We ran DFT-PBEsol on orthorhombic ordered Mg₀.₂₅Hg₀.₅Zn₀.₂₅Te (Pmm2, no. 25) and found that its V/N is 32 Å3/atom.